Simulation summary

| Crystal | System | Functional | Remark | Result |
|---|---|---|---|---|
| Be-substituted rutile TiO₂ (8-f.u. supercell, 1 Be_Ti, 1 oxygen vacancy) | lowest arrangement found, stress-free, space group P1 | r2SCAN+rVV10 | not checked against measurements | calculated band-gap energy 2.75 eV |
| InGaZnO₄ in the amorphous state | O atom (bonded to 1 In, 1 Ga and 2 Zn; 2.72 Å from the defect) at interstitial H (charge -1; as a hydroxyl; nearest metals Zn at 2.3 Å, Zn at 2.5 Å, Zn at 2.6 Å, In at 2.7 Å and Ga at 3.3 Å) | HSE06 on r2SCAN geometries | such values missed their lab check; a learned potential made the glass; it may ionize in a larger cell; metals trap two of the electrons, and in HSE06 such forms are almost never as stable as charge +1 | electric quadrupole coupling constant C_Q of the O-17 nucleus 2.14 MHz |
| interstitial As at the Σ5 (210)[001] symmetric tilt grain boundary in diamond-cubic Si | charge 0, one solute atom per 0.99 nm² | r²SCAN | not checked against measurements | impurity segregation energy at the preferred site with respect to an interstitial position in bulk Si (negative = exothermic) -1.78 eV |
| one F atom replacing one O atom in amorphous In-Ga oxide (In:Ga atomic ratio 2:1) | at an O site originally bonded to Ga at 1.81 Å, In at 2.14 Å, In at 2.28 Å, Fermi level at the conduction band minimum, against ½F2 and ½O2 | HSE | a learned potential made the glass; not checked against measurements; one site in one model | formation energy of the defect in the +1 charge state -1.57 eV; formation energy of the defect in the -1 charge state 1.57 eV |
| wurtzite AlN doped with Zr (12.5% of cation sites), charge-compensated by cation vacancies (4.17% of cation sites) | stress-free, one quasi-random Al40Zr6N48 cell, single domain | LDA | not checked against measurements | stiffness tensor element c11 326 GPa; stiffness tensor element c12 144 GPa; stiffness tensor element c13 116 GPa; stiffness tensor element c33 257 GPa; stiffness tensor element c44 101 GPa |
| SiH₄ on the clean bixbyite Y₂O₃(111) surface | coverage 0.52 per nm², intact | r2SCAN+rVV10 | - | surface distortion energy 0.31 eV; deformation energy of the adsorbate 1.04 eV; interaction energy of the deformed adsorbate and surface -2.17 eV; E_ads,nl (nonlocal dispersion part of the adsorption energy) -0.18 eV; ΔZPE_ads 0.06 eV; harmonic wavenumber of the highest-frequency adsorbate mode 2158 cm-1 |
| *MoO₂I₂ + *H → *MoO₂I + *HI on Mo(110) | - | harmonic transition-state theory on rev-vdW-DF2 | this method missed its lab check on barriers; a bond is so stretched that an adsorbate may be little more than its pieces; no saddle, and the path may rise further | log10 of the backward rate constant in site⁻¹ s⁻¹ at 300 °C and unit coverages 11.4 |
| *SiH₂N(CH₃)₂ → *N(CH₃)₂ + *SiH₂ on the Si-terminated (111) facet of NiSi₂ | - | harmonic transition-state theory on optB88-vdW//rev-vdW-DF2 | the same calculation in rev-vdW-DF2 missed its lab check on barriers | log10(k_f/s⁻¹) at 200 °C 10.4; log10(k_f/s⁻¹) at 300 °C 11.0; log10(k_f/s⁻¹) at 400 °C 11.3; log10 of the backward rate constant in site⁻¹ s⁻¹ at 300 °C and unit coverages 9.6 |